Simulation summary

When an O atom (bonded to 3 Al at 1.78 to 1.84 Å; 2.4 Å from the defect's centre; 5.3 Å into the amorphous Al2O3 from the interface) at an O vacancy (charge 0; 5.1 Å into the amorphous Al2O3 from the interface) in a stack of amorphous Al₂O₃ on an amorphous InGaZnO₄ substrate is calculated with r2SCAN ΔSCF on HSE06 geometries (remark: atoms' shifts narrowly missed their lab check; one small model of the interface), the core-level O 1s binding-energy shift (relative to the same atom without the defect) is -0.01 eV. We ran r2SCAN ΔSCF on an arsenic–oxygen defect pair (As(Si)–Oᵢ) in alpha-quartz silica (charge +1, atom: O with 1 O at 1.48 Å and 1 As at 1.73 Å, part of the defect) (remark: such values missed their lab check; less sure, as charge may have moved towards the hole) and found that its core-level O 1s binding-energy shift (relative to the perfect crystal) is 2.92 eV and its final-state (screening) part of the O 1s shift (relative to the perfect crystal) is -1.15 eV. We ran LAK ΔSCF on r2SCAN geometries on an O atom (neighbours Zn at 1.94 Å (which has 4 O), Zn at 1.97 Å (4 O), In at 2.16 Å (4 O), In at 2.16 Å (5 O); 2.74 Å from the defect) at an O vacancy holding two H (charge 0; as two H on metals; the missing O was bonded to 1 In, 1 Ga and 1 Zn; nearest metals Ga at 1.9 Å, Zn at 2.3 Å, In at 2.5 Å, Ga at 2.8 Å and Ga at 3.1 Å) in amorphous-phase InGaZnO₄ (remark: not checked against measurements; a learned potential made the glass; includes a lasting rearrangement of the glass) and found that its core-level O 1s binding-energy shift (relative to its element's mean in the defect-free film) is -0.15 eV. When an O atom (bonded to 2 Si at 1.63 to 1.64 Å with an angle of 115°; 5.7 Å into the amorphous SiO2 from the interface at the C face (000-1) of 4H-SiC) in a stack of nitrided SiO2 on the polar faces of 4H-SiC is calculated with HSE06 ΔSCF (remark: atoms' shifts narrowly missed their lab check; one small model of the interface), the core-level O 1s binding-energy shift (relative to the mean line inside the amorphous SiO2) is -0.03 eV. When an O atom (neighbours Ga at 1.86 Å (which has 4 O), In at 2.06 Å (6 O), In at 2.17 Å (6 O); 3.73 Å from the defect) at an O vacancy holding one H (charge -1; as H on metal; the missing O was bonded to 3 In and 1 Ga; nearest metals In at 1.6 Å, In at 1.7 Å, In at 2.5 Å, In at 3.3 Å and In at 3.4 Å) in amorphous multicomponent oxide with In, Ga and Zn cations in a mole ratio of 4:1:1 is calculated with LAK ΔSCF on r2SCAN geometries (remark: not checked against measurements; a learned potential made the glass; it may ionize in a larger cell; metals trap two of the electrons, and in HSE06 such forms are almost never as stable as charge +1; without the cell's charged background, about 0.2 eV higher per unit of positive charge), the core-level O 1s binding-energy shift (relative to its element's mean in the defect-free film) is -0.43 eV. We ran r2SCAN ΔSCF on an O atom (neighbours Ga at 1.89 Å (which has 4 O), Ga at 1.97 Å (3 O), Zn at 2.15 Å (5 O), Zn at 2.18 Å (4 O); 2.55 Å from the defect) at an O vacancy holding one H (charge -1; as H on metal; the missing O was bonded to 2 Ga and 1 Zn; nearest metals Ga at 1.8 Å, Zn at 2.0 Å, Ga at 2.4 Å, Zn at 2.5 Å and Zn at 3.1 Å) in amorphous multicomponent oxide with In, Ga and Zn cations in a mole ratio of 1:3:6 (remark: not checked against measurements; a learned potential made the glass; it may ionize in a larger cell; metals trap two of the electrons, and in HSE06 such forms are almost never as stable as charge +1; without the cell's charged background, about 0.2 eV higher per unit of positive charge) and found that its core-level O 1s binding-energy shift (relative to its element's mean in the defect-free film) is -0.01 eV. When an O atom (bonded to 2 Zn at 1.90 to 2.15 Å, 1 Ga at 2.04 Å and 1 In at 2.07 Å; 6.4 Å into the amorphous In3GaZn2O8 from the interface) in a stack of amorphous HfO₂ on an amorphous In₃GaZn₂O₈ substrate is calculated with r2SCAN ΔSCF on HSE06 geometries (remark: atoms' shifts narrowly missed their lab check; one small model of the interface), the core-level O 1s binding-energy shift (relative to the mean line inside the amorphous In3GaZn2O8) is -0.37 eV. We ran HSE06 ΔSCF on r2SCAN geometries on an O atom (neighbours Ga at 1.93 Å (which has 6 O), In at 2.14 Å (6 O), In at 2.17 Å (5 O), In at 2.27 Å (6 O); 2.45 Å from the defect) at interstitial H (charge -1; as H on metal; nearest metals Zn at 1.9 Å, In at 1.9 Å, In at 2.1 Å, In at 3.2 Å and In at 3.3 Å) in amorphous multicomponent oxide with In, Ga and Zn cations in a mole ratio of 2:2:1 (remark: not checked against measurements; a learned potential made the glass; usually not the lowest form at this charge; without the cell's charged background, about 0.2 eV higher per unit of positive charge) and found that its core-level O 1s binding-energy shift (relative to its element's mean in the defect-free film) is -0.50 eV. We ran LAK ΔSCF on r2SCAN geometries on an O atom (bonded to 3 Hf at 2.06 to 2.14 Å; 5.4 Å into the monoclinic HfO2(001) from the electrode's outer plane) in a stack of monoclinic HfO2(001) between TaC(001) electrodes (remark: atoms' shifts narrowly missed their lab check; one small model of the interface; the shift's zero is unsure by a few tenths of an eV) and found that its core-level O 1s binding-energy shift (relative to the mean line 3 to 5.5 Å from the metal in the monoclinic HfO2(001)) is -0.29 eV. When an O atom (of a hydroxyl; neighbours Zn at 1.97 Å (which has 5 O), In at 2.31 Å (5 O), In at 2.34 Å (5 O); H at 0.998 Å; 1.0 Å from the defect) at interstitial H (charge +1; as a hydroxyl; nearest metals Zn at 2.3 Å, Zn at 2.3 Å, In at 2.6 Å, In at 2.9 Å and In at 3.0 Å) in amorphous multicomponent oxide with In, Ga and Zn cations in a mole ratio of 3:1:2 is calculated with r2SCAN ΔSCF (remark: a learned potential made the glass; without the cell's charged background, about 0.2 eV higher per unit of positive charge), the core-level O 1s binding-energy shift (relative to its element's mean in the defect-free film) is 1.47 eV. We ran r2SCAN ΔSCF on an O atom (bonded to 2 Zr at 2.05 to 2.10 Å and 1 Hf at 2.10 Å; 2.9 Å from the defect's centre; 3.6 Å into the orthorhombic Hf0.5Zr0.5O2 from the electrode's outer plane that the polarization points away from) at an O vacancy (1.3 Å outside the electrode's outer plane that the polarization points away from) in a stack of orthorhombic Hf₀.₅Zr₀.₅O₂ slab between the (111) surfaces of two TiN electrodes, with a further 5.6 O atoms per square nanometre (remark: atoms' shifts narrowly missed their lab check; one small model of the interface; the oxide has a head-to-head domain wall; the shift's zero is unsure by a few tenths of an eV) and found that its core-level O 1s binding-energy shift (relative to the mean line 3 to 5.5 Å from the metal in the orthorhombic Hf0.5Zr0.5O2 without the defect) is -0.49 eV. When an O atom (neighbours Zn at 1.86 Å (which has 4 O), Zn at 1.88 Å (4 O), In at 2.05 Å (5 O); 2.45 Å from the defect) at interstitial H (charge -1; as H on metal; nearest metals In at 1.9 Å, In at 2.1 Å, In at 3.0 Å, Zn at 3.3 Å and Ga at 3.6 Å) in amorphous multicomponent oxide with In, Ga and Zn cations in a mole ratio of 4:2:3 is calculated with HSE06 ΔSCF on r2SCAN geometries (remark: not checked against measurements; a learned potential made the glass; usually not the lowest form at this charge; without the cell's charged background, about 0.2 eV higher per unit of positive charge), the core-level O 1s binding-energy shift (relative to its element's mean in the defect-free film) is -0.68 eV.